First-principles data

## Cu2AgK3F9 (space group P-1, #2)
r2SCAN+U results
volume: 14.1 A^3/atom

## Na3POS3 (space group Cmc21, #36)
r2SCAN results
n-type DOS effective mass: 0.73 m_0
300 K effective density of conduction-band states N_C: 1.5e+19 per cm³
gap to the next-higher conduction band: 0.18 eV
effective hole mass: 6.3 m_0
density-of-states mass m_d* for holes: 6.6 m_0
effective density of states at the valence band edge at 300 K: 4.2e+20 per cm³

## AmFeSrKO6 (space group F-43m, #216)
r2SCAN+U results
calculated smallest direct band-gap energy E_g,dir: 0.57 eV
calculated fundamental gap including spin–orbit effects: 0.35 eV

## Zr2BSe (space group R-3m, #166)
r2SCAN results
elastic shear modulus: 94.4 GPa
E-modulus: 229 GPa
negative ratio of transverse to axial strain: 0.21
theoretical density: 6.41 g/cm^3
K: 134 GPa
universal anisotropic index: 0.28

## Cs3TlBr4 (space group P2/c)
r2SCAN+rVV10 results
energy above hull (E_hull): 50 meV/atom
atomisation energy per atom: 3.06 eV/atom
theoretical density: 4.34 g/cm^3
formation energy per atom including spin-orbit coupling: -1.710 eV/atom

## BiIn (space group P63mc, #186)
r2SCAN+rVV10 results
reflectivity at 450 nm: 55 %
reflectivity at 550 nm: 49 %
reflectivity at 633 nm: 49 %
reflectivity at 650 nm: 48 %

## MnAcCsS4 (space group P21/m, #11)
r2SCAN+rVV10 shifted to the HSE06 gap results
refractive index n for 589 nm light polarised at 30° to the c axis: 2.45
refractive index at 589 nm in a direction 29° from the b axis: 2.90
refractive index at 589 nm in a direction 32° from the a axis: 3.01

## Zn6Sc2Ca (space group P6/mmm, #191)
r2SCAN results
interband part of Im ε(ω) at a photon energy of 0.5 eV: 87
interband part of Im ε(ω) at a photon energy of 0.75 eV: 58
interband part of Im ε(ω) at a photon energy of 1 eV: 25
interband part of Im ε(ω) at a photon energy of 1.25 eV: 20
interband part of Im ε(ω) at a photon energy of 1.5 eV: 19
interband part of Im ε(ω) at a photon energy of 2 eV: 10

## MnAsO4 (space group Cc, #9)
r2SCAN+U results
net magnetization: 0.67 Bohr magnetons per atom

## Ca6Ag3N (space group P21/c)
r2SCAN results
Ca–N nearest-neighbor distance: 2.41 Å
Ca–Ag nearest-neighbor distance: 2.96 Å

## TbCoO3 (space group Pnma)
HSE06 results
remark: 4f levels left out
calculated smallest direct band-gap energy E_g,dir: 3.14 eV

## GaPtSr2 (space group P21/m, #11)
r2SCAN results
bare plasma frequency ω_pl: 3.23 eV
Fermi-surface rms average of v_F: 4.84 ×10⁵ m/s
ρ·λ: 25.8 ×10⁻¹⁶ Ω m²
smallest principal plasma frequency: 1.76 eV
ħω_p (max): 4.70 eV
ρλ along the most favorable axis: 13.5 ×10⁻¹⁶ Ω m²

## C4H7CuNO5 (space group P21/c, #14)
r2SCAN+rVV10 results
site-resolved magnetic moment (N): 0.04 Bohr magnetons
site-resolved magnetic moment (Cu): 0.68 Bohr magnetons

## K2Mn2C12O12·2H2O (space group P21/c, #14)
r2SCAN+rVV10 shifted to the HSE06 gap results
refractive index n_b at 589 nm: 1.76
refractive index along the c axis at 589 nm: 1.79
index of refraction for 589 nm light polarized perpendicular to the bc-plane: 1.83

## BiSnPd6 (space group P4/mmm, #123)
r2SCAN results
product of resistivity and electron mean free path along the least favourable axis: 22.1 ×10⁻¹⁶ Ω m²

## SnRh5Si (space group P4/mmm, #123)
r2SCAN results
real part of the dielectric function at 633 nm: -6.5
imaginary permittivity ε″ at 633 nm: 23

## Rb2Zn3ScF12 (space group R-3m)
r2SCAN results
main component V_zz of the EFG tensor at Rb: -0.03 ×10²¹ V/m²
main component V_zz of the EFG tensor at Zn: -3.55 ×10²¹ V/m²
Zn quadrupolar asymmetry parameter η_Q: 0.36
magnitude of C_Q(Zn): 10.5 MHz
highest NQR transition frequency for Zn: 3.07 MHz
main component V_zz of the EFG tensor at Sc: 1.67 ×10²¹ V/m²

## PtHF6 (space group C2/m, #12)
r2SCAN+rVV10 shifted to the HSE06 gap results
calculated blueshift of the absorption onset from the bandgap: 0.01 eV
photon energy hν at the 10 per micron onset of direct absorption: 2.21 eV
α_dir(589 nm): 1.2 per μm
theoretical maximum power conversion efficiency of a 0.5 μm thick solar cell from direct absorption: 15.6 %

## PbGe3Br8 (space group R-3m, #166)
r2SCAN+rVV10 results
ab-plane effective electron mass: 0.31 m_0
electron m* (∥ c): 1.9 m_0

## LaMg2TaN4 (space group Pmn21)
r2SCAN results
electron band mass: 0.57 m_0

## Ba4PHS2 (space group Imma, #74)
r2SCAN+rVV10 results
average QTAIM atomic volume of Ba: 29.9 Å³
average QTAIM atomic volume of P: 42.5 Å³
average QTAIM atomic volume of H: 22.1 Å³
average QTAIM atomic volume of S: 37.4 Å³

## Zr3ScC2S2 (space group P3m1, #156)
r2SCAN results
main component V_zz of the EFG tensor at Sc: 0.29 ×10²¹ V/m²
Sc quadrupolar asymmetry parameter η_Q: 0.00
magnitude of C_Q(Sc): 1.57 MHz
highest NQR transition frequency for Sc: 0.336 MHz

## BaCdSe2O8 (space group R-3, #148)
HSE06 results
calculated smallest direct band-gap energy E_g,dir: 5.29 eV
calculated fundamental gap including spin–orbit effects: 5.14 eV

## Ga5Ca6 (space group Immm, #71)
r2SCAN results
volume-specific absorption cross-section σ_abs/V of a small sphere in H₂O (400–700 nm): 28 μm²/μm³
volume-specific absorption cross-section σ_abs/V of a small sphere in H₂O (700–1350 nm): 5.4 μm²/μm³